First-principles data

Formula; System; Method; Remark; Result
[Sc(OH)3(H2O)3] = [Sc(OH)4(H2O)2]⁻ + H⁺ in aqueous solution; -; ωB97M-V/SMD//B3LYP-D4 with 12 explicit outer waters; "this method missed its lab check; the method's mean absolute error on like measurements is 1.6 log units"; "pKa value at 25 °C 10.3; standard Gibbs free energy of reaction at 25 °C 58.8 kJ mol⁻¹"
loss of H⁺ from [Au(H2O)2]⁺ to give [Au(OH)(H2O)] in water; -; ωB97M-V/SMD//B3LYP-D4 with no outer waters and a literature proton hydration energy; "this method missed its lab check; the method's mean absolute error on like measurements is 4.1 log units"; "pKa value at 25 °C 1.5; standard Gibbs free energy of reaction at 25 °C 8.6 kJ mol⁻¹"
acid–base equilibrium [Cd(C3H4N2)(H2O)5]²⁺ ⇌ H⁺ + [Cd(C3H3N2)(H2O)5]⁺ in aqueous medium; ligand, in any protonation state: pyrazole; ωB97M-V/SMD//B3LYP-D4 with 12 explicit outer waters; "this method missed its lab check; the method's mean absolute error on like measurements is 1.6 log units"; "pKa value at 25 °C 10.1; standard Gibbs free energy of reaction at 25 °C 57.7 kJ mol⁻¹"
formation of [ReO3(O2)]⁻ from aqueous [ReO2(O2)(OH)(H2O)] with release of H2O and H⁺; ligand, in any protonation state: peroxide; r2SCAN-D4/SMD//B3LYP-D4 with no outer waters and a literature proton hydration energy; "the same calculation in ωB97M-V/SMD missed its lab check; the method's mean absolute error on like measurements is 4.0 log units"; pKa value at 25 °C -7.6
the aqueous equilibrium [SiF2(OH)3]⁻ ⇌ [SiO2F2]²⁻ + H2O + H⁺; -; ωB97M-V/SMD//B3LYP-D4 with no outer waters and a literature proton hydration energy; "this method missed its lab check; the method's mean absolute error on like measurements is 4.1 log units"; "pKa value at 25 °C 23.2; standard Gibbs free energy of reaction at 25 °C 132.6 kJ mol⁻¹"
aqueous equilibrium C6H7NO6²⁻ ⇌ C6H6NO6³⁻ + H⁺; ligand, in any protonation state: nitrilotriacetate; ωB97M-V/C-PCM//B3LYP-D4 with no outer waters and a literature proton hydration energy; the same calculation in ωB97M-V/SMD missed its lab check; pKa value at 25 °C 19.1
loss of H⁺ from [Zn(C6H5O2)(H2O)4]⁺ to give [Zn(C6H4O2)(H2O)4] in water; ligand, in any protonation state: catecholate; LC-ωPBE-D3(BJ)/SMD//B3LYP-D4 with no outer waters and a literature proton hydration energy; "the same calculation in ωB97M-V/SMD missed its lab check; the method's mean absolute error on like measurements is 4.1 log units"; pKa value at 25 °C 9.1
the aqueous equilibrium [WO2F2(OH)(H2O)]⁻ ⇌ [WO2F2(OH)2]²⁻ + H⁺; -; LC-ωPBE-D3(BJ)/SMD//B3LYP-D4 with no outer waters and a literature proton hydration energy; "the same calculation in ωB97M-V/SMD missed its lab check; the method's mean absolute error on like measurements is 4.1 log units"; pKa value at 25 °C 11.2
reaction [Ga(NH3)(H2O)5]³⁺ ⇌ [Ga(NH3)(OH)(H2O)4]²⁺ + H⁺ in aqueous solution; -; DLPNO-CCSD(T)/CBS//B3LYP-D4 plus ωB97M-V/SMD solvation with no outer waters and a literature proton hydration energy; "the same calculation in ωB97M-V/SMD missed its lab check; the method's mean absolute error on like measurements is 4.4 log units"; pKa value at 25 °C -3.7
uptake of one H2O molecule by [SbCl(OH)2](aq) yielding [SbCl(OH)3]⁻(aq) plus H⁺(aq); -; PBE0-D3(BJ)/SMD//B3LYP-D4 with 12 explicit outer waters; "the same calculation in ωB97M-V/SMD missed its lab check; the method's mean absolute error on like measurements is 2.2 log units"; pKa value at 25 °C 2.1
loss of H⁺ from [Al(C6H6O7)(H2O)3]⁺ to give [Al(C6H5O7)(H2O)3] in water; ligand, in any protonation state: citrate; LC-ωPBE-D3(BJ)/SMD//B3LYP-D4 with no outer waters and a literature proton hydration energy; "the same calculation in ωB97M-V/SMD missed its lab check; the method's mean absolute error on like measurements is 4.1 log units"; pKa value at 25 °C 0.5
acid–base equilibrium [Ga(HO2)(H2O)5]²⁺ ⇌ H⁺ + [Ga(HO2)(OH)(H2O)4]⁺ in aqueous medium; ligand, in any protonation state: peroxide; r2SCAN-D4/SMD//B3LYP-D4 with no outer waters and a literature proton hydration energy; "the same calculation in ωB97M-V/SMD missed its lab check; the method's mean absolute error on like measurements is 4.0 log units"; pKa value at 25 °C -0.6
[PO(OH)3] = [PO2(OH)2]⁻ + H⁺ in aqueous solution; -; PBE0-D3(BJ)/SMD//B3LYP-D4 with 12 explicit outer waters; "the same calculation in ωB97M-V/SMD missed its lab check; the method's mean absolute error on like measurements is 2.2 log units"; pKa value at 25 °C 0.3
aqueous equilibrium HBr ⇌ Br⁻ + H⁺; -; r2SCAN-D4/SMD//B3LYP-D4 with 12 explicit outer waters; "the method's mean absolute error on like measurements is 2.0 log units; a species often fell apart among outer waters"; pKa value at 25 °C -14.2
acid–base equilibrium [WO(OH)2(H2O)3]²⁺ ⇌ H⁺ + [WO2(OH)(H2O)3]⁺ in aqueous medium; -; ωB97M-V/SMD//B3LYP-D4 with 12 explicit outer waters plus a DLPNO-CCSD(T) correction found without them; "the same calculation in ωB97M-V/SMD missed its lab check; the method's mean absolute error on like measurements is 1.9 log units"; pKa value at 25 °C -9.0
deprotonation of C6H10N3O2⁺ to C6H9N3O2 and H⁺ in aqueous solution; ligand, in any protonation state: L-histidinate; PBE0-D3(BJ)/SMD//B3LYP-D4 with no outer waters and a literature proton hydration energy; "the same calculation in ωB97M-V/SMD missed its lab check; the method's mean absolute error on like measurements is 3.8 log units"; pKa value at 25 °C 6.8